{"compound": "Ru2Al3", "space_group": "#139", "system": "freestanding (001) thin film (t = 0.71 nm), 5 atomic layers, both faces Al-terminated and cut 1.26 Å above the next Ru layer", "method": "DFT-r2SCAN", "remark": "not checked against measurements", "per-atom excess energy E_exc vs. bulk (0 K) [eV per atom]": 0.344, "excess energy per unit nominal surface area at 0 K [J/m2]": 1.46}
{"compound": "nickel (Ni)", "space_group": "#225", "system": "freestanding [110]-oriented nanowire, 0.61 nm in diameter,, 7 atoms per repeat", "method": "RPBE on rescaled PBEsol geometries", "remark": "not checked against measurements", "per-atom excess energy E_exc vs. bulk (0 K) [eV per atom]": 0.920, "excess energy per unit nominal surface area at 0 K [J/m2]": 2.07}
{"compound": "titanium disilicide (TiSi2)", "space_group": "#70", "system": "freestanding (111) thin film (t = 3.1 nm), with a the shortest axis and c the longest, 50 atomic layers, both faces Si-terminated and cut 0.28 Å above the next Si layer", "method": "PBEsol on rescaled r²SCAN geometries", "remark": "not checked against measurements; partly reconstructed from the ideal cut", "formation energy per atom relative to the bulk compound at 0 K (chemical potential of excess atoms taken from silicon in the diamond structure) [eV per atom]": 0.114, "0 K surface excess energy per nominal area with a diamond-cubic silicon reservoir for off-stoichiometric atoms [J/m2]": 2.04}
{"compound": "Ti", "space_group": "P63/mmc", "system": "free-standing 1.78 nm thick (10-10) film, 14 atomic layers, both faces Ti-terminated and cut 0.85 Å above the next layer", "method": "RPBE on rescaled r²SCAN geometries", "remark": "not checked against measurements", "per-atom excess energy E_exc vs. bulk (0 K) [eV per atom]": 0.232, "excess energy per unit nominal surface area at 0 K [J/m2]": 1.87}
{"compound": "zirconium disilicide (ZrSi2)", "space_group": "#63", "system": "freestanding [100]-oriented nanowire, 0.59 nm in diameter,, 6 atoms per repeat, as Zr2Si4", "method": "RPBE on rescaled r²SCAN geometries", "remark": "not checked against measurements", "per-atom excess energy E_exc vs. bulk (0 K) [eV per atom]": 1.306, "excess energy per unit nominal surface area at 0 K [J/m2]": 1.82}
{"compound": "Cu2Al3", "space_group": "#164", "system": "freestanding [0001]-oriented nanowire, 0.86 nm in diameter,, 20 atoms per repeat, as Al12Cu8", "method": "RPBE on rescaled r²SCAN geometries", "remark": "not checked against measurements", "per-atom excess energy E_exc vs. bulk (0 K) [eV per atom]": 0.472, "excess energy per unit nominal surface area at 0 K [J/m2]": 1.08}
{"compound": "triniobium aluminide (Nb3Al)", "space_group": "#223", "system": "freestanding (100) thin film (t = 0.98 nm), 7 atomic layers, both faces Al/Nb-terminated", "method": "DFT-r2SCAN", "remark": "not checked against measurements; magnetic here, unlike the bulk, perhaps spuriously", "excess energy with respect to bulk at 0 K with metallic aluminum as the reference for surplus atoms [eV per atom]": 0.448, "surface energy per nominal area at 0 K (excess atoms referenced to Al metal) [J/m2]": 1.99}
{"compound": "Pt2Al3", "space_group": "#164", "system": "freestanding [10-10]-oriented nanowire, 1.03 nm in diameter,, 38 atoms per repeat, as Al22Pt16", "method": "PBEsol on rescaled r²SCAN geometries", "remark": "not checked against measurements", "excess energy with respect to bulk at 0 K with metallic platinum as the reference for surplus atoms [eV per atom]": 0.693, "surface energy per nominal area at 0 K (excess atoms referenced to Pt metal) [J/m2]": 1.80}
{"compound": "cobalt monosilicide (CoSi)", "space_group": "#198", "system": "freestanding (111) thin film (t = 1.77 nm), 28 atomic layers, unlike faces with the top one Co-terminated and cut 0.71 Å above the next Si layer", "method": "DFT-r2SCAN", "remark": "not checked against measurements; magnetic here, unlike the bulk, perhaps spuriously", "per-atom excess energy E_exc vs. bulk (0 K) [eV per atom]": 0.176, "excess energy per unit nominal surface area at 0 K [J/m2]": 2.37}
{"compound": "tantalum disilicide (TaSi2)", "space_group": "#180", "system": "freestanding (0001) thin film (t = 0.22 nm), 1 atomic layer", "method": "PBEsol on rescaled r²SCAN geometries", "remark": "not checked against measurements; the relaxation wasn't fully converged", "per-atom excess energy E_exc vs. bulk (0 K) [eV per atom]": 2.156, "excess energy per unit nominal surface area at 0 K [J/m2]": 2.63}
{"compound": "PdSi", "space_group": "Pnma", "system": "free-standing 0.99 nm diameter [010] nanowire, 18 atoms per repeat, as Pd9Si9", "method": "RPBE on rescaled r²SCAN geometries", "remark": "not checked against measurements", "per-atom excess energy E_exc vs. bulk (0 K) [eV per atom]": 0.492, "excess energy per unit nominal surface area at 0 K [J/m2]": 1.29}
{"compound": "hafnium mononitride (HfN)", "space_group": "#225", "system": "freestanding (100) thin film (t = 2.25 nm), 10 atomic layers", "method": "DFT-r2SCAN", "remark": "not checked against measurements", "per-atom excess energy E_exc vs. bulk (0 K) [eV per atom]": 0.106, "excess energy per unit nominal surface area at 0 K [J/m2]": 1.66}